Calculated properties

1. pristine (100) facet of MgO, one impact of a neutral 15 eV Ar atom, incident along the normal, aimed at a point 0.1 Å from the middle of the widest gap between the top atoms, on a line that passes 1.40 Å from O at the top and 1.45 Å from Mg at the top, slab at 0 K, depths below the host's highest atom, negative above it: r2SCAN molecular dynamics (remark: the total energy wasn't well conserved; one trajectory, not a mean) kinetic energy of the projectile at t = 74 fs 0.17 eV, kinetic energy of the projectile at t = 107 fs 2.14 eV, kinetic energy of the projectile at t = 125 fs 4.30 eV, kinetic energy of the projectile at t = 138.7 fs 5.06 eV, kinetic energy of the projectile at t = 151.8 fs 5.10 eV, kinetic energy of the projectile at t = 164.9 fs 5.07 eV
2. polar Pca2₁ HfO₂ containing Er on 6.25% of cation sites together with compensating O-site vacancies on 1.56% of O sites, εxx = εyy = 0% referred to the polar phase's (111) plane, this phase's own lowest-energy orientation, one SQS realization, Hf₃₀Er₂O₆₃: LDA (remark: not checked against measurements) energy above the polar Pca2_1 film 0.0 meV per formula unit
3. a-SiO₂ surface at a coverage of 4.1 OH/nm², band of the rock of CH3 bonded to Si (mixed with the symmetric Si-O stretch of O bonded to two Si; the highest in wavenumber of 3 such; 2 modes per cell) at the reacting site after the step O-H* + O-SiMe2(NMe2)* → (O)2SiMe2* + HNMe2 (earlier: SiMe2(NMe2)2 binds at O-H and loses NMe2 as HNMe2), lateral cell size 1.5 nm²: PBEsol (remark: such values missed their lab check in r2SCAN+rVV10; one small patch, and a learned potential made the glass; the product may have lower forms) intensity-weighted band centre (harmonic) 849 cm^-1
4. amorphous phase of In-Ga-Zn-O with 2:1:3 cation stoichiometry, O atom (bonded to 1 In, 1 Ga and 2 Zn; 3.22 Å from the defect) at an O vacancy (charge 0; the missing O was bonded to 2 In and 1 Zn; nearest metals Zn at 1.3 Å, In at 2.1 Å, In at 2.2 Å, Ga at 2.9 Å and Ga at 3.0 Å): HSE06 on r2SCAN geometries (remark: such values missed their lab check; a learned potential made the glass) ¹⁷O NMR quadrupolar coupling parameter C_Q 2.20 MHz
5. monoclinic (P21/c) Hf0.5Zr0.5O2 with Ca on 6.25% of the cation sites and compensating vacancies on 3.12% of the O sites, clamped to the polar phase's (111) plane at +2% biaxial strain, in its own lowest orientation, one quasi-random Hf15Zr15Ca2O62 cell: LDA (remark: not checked against measurements) energy above the polar Pca2_1 film -3.3 meV per formula unit
6. gas-phase dissociation GeH3(hmds)⁺ → GeH3⁺ + hmds, hmds: bis(trimethylsilyl)amido: ωB97M-V//ωB97X-D3(BJ) (remark: not checked against measurements) dissociation energy D_0 3.61 eV
7. CH₃CH₂O adsorbed on Ru(0001) precovered with 2,4-dimethylpentadienyl at 1.3 per nm², 1.59 nm² cell, dmpd: 2,4-dimethylpentadienyl: rev-vdW-DF2 (remark: this method missed its lab check on clean surfaces; the clean surface's cell may differ in width) ΔΔE_ads vs. clean surface (positive = weaker binding) 0.18 eV
8. single Ir adatom at a B-type step on Ir(111) with Co in every other edge site: transition-state theory on PBEsol (remark: the same calculation in r2SCAN+rVV10 missed its lab check on barriers; the adatom is metastable, as it's lower once it enters or rearranges the surface; the added element's arrangement is assumed) per-path rate constant for adatom hopping on the terrace at 25 °C 350000 s⁻¹, per-path rate constant for adatom hopping on the terrace at 100 °C 8.4e+06 s⁻¹, per-path rate constant for adatom hopping on the terrace at 250 °C 3.2e+08 s⁻¹, per-path rate constant for adatom hopping on the terrace at 400 °C 2.4e+09 s⁻¹
9. germanium (111) surface, fully chlorine-terminated with one Cl per top Ge atom, after adsorbing 3.2 Cl per nm², removal of one surface atom as GeCl2(g), lateral cell area of 1.25 nm²: rev-vdW-DF2//r2SCAN+rVV10 (remark: not checked against measurements; a rebuilt layer, which a real surface needn't reach; an upper bound) removal energy at the easiest site found, with any ligands taken from the surface 0.63 eV
10. aqueous cleavage of the Si-Si bond of SiH(OH)-SiH2 in the ring SiH(OH)(SiH2)5 (a cluster model of amorphous silicon) by HF, 1 M etchant, 3 more waters treated explicitly, associative channel: r2SCAN-D4/SMD//B3LYP-D4 (remark: this method missed its lab check) ΔG of the product complex vs. separated reactants (25 °C) -77.4 kJ mol⁻¹
11. solid Hf(C6H6NO)2(OtBu)2 (C6H6NO has SMILES [O-]Cc1ccccn1), molecular crystal, sp. gr. P21/c, Z(primitive) = 8, assumed isotypic with the Ti analogue: rev-vdW-DF2 mean distance between bonded hafnium and oxygen atoms 2.002 Å, mean distance between bonded hafnium and nitrogen atoms 2.374 Å, shortest intermolecular O···H distance 2.24 Å, shortest intermolecular C···H distance 2.53 Å, nearest H–H distance between neighbouring molecules 2.04 Å, shortest intermolecular Hf···C distance 4.29 Å
12. La₂Si₂O₇ (amorphous), reaction Si-O + H2 → Si-H + H-O of one molecule with one Si-O bond, single typical site, bond length 1.61 Å, target Si coordination: 4 O, leaving O coordination: 1 Si and 2 La, angles to the bond at O: 95°, 139°: transition-state theory on r2SCAN+rVV10 (remark: not checked against measurements; a learned potential made the glass; other bonds change too; may be several orders of magnitude too high; the search is unsure in glasses with a metal; the attacked bond doesn't fully break; no tunnelling or back reaction) log₁₀ of the pseudo-first-order rate constant per bond in s⁻¹, in equilibrium with gas at 1 bar and 25 °C -38.0